TiCoGe (P6̄2m), +3.6% biaxial (0001) strain at constant perpendicular cell length by PBEsol → spin polarisation near the Fermi level 13.54 %, largest spin moment on one atom 0.429 μB, energy relative to the unstrained cell 38.08 meV/atom, mean in-plane stress, positive in tension 11.81 GPa
Ag₃PdNi (P2/m), at a pressure of 8 GPa by HSE06 (remark: doubtful) → spin polarisation near the Fermi level 0.21 %, largest spin moment on one atom 0.995 μB
Sc₃Co (P6₃/mmc), constrained to the Sc₃Sn lattice by PBEsol → spin polarisation near the Fermi level -5.27 %, largest spin moment on one atom 0.649 μB
Mg3Sc4Ir (P4/mmm) by r2SCAN+rVV10 → spin polarisation near the Fermi level 8.37 %